AM05 run on BiVN₂Br₂ (Amm2) (remark: doubtful: it includes the strain energy of another functional's geometry) finished: formation energy = 0.67 eV per atom
SevenNet-l3i5 (machine-learned potential) run on Pt4NiGe5 (P3m1) finished: formation energy = -0.35 eV per atom
GGA-PBEsol run on PbRuO₃ (Imma) finished: formation energy = -1.01 eV per atom
GGA-PBE run on Dy2Fe3Pd9P7 (Pm) finished: formation energy = -0.62 eV per atom